Calculated properties

crystal	symmetry	functional	theoretical lowest direct bandgap [eV]
PbCdS2	R3m	HSE06@PBE	2.523